CoNiPt in I4mm by PET-OMat-S (machine-learned potential) → Voigt–Reuss–Hill shear modulus 97.08 GPa, E_VRH 249.1 GPa, single-crystal elastic constant C11 359.8 GPa, single-crystal elastic constant C12 88.90 GPa, single-crystal elastic constant C13 145.3 GPa, single-crystal elastic constant C33 249.9 GPa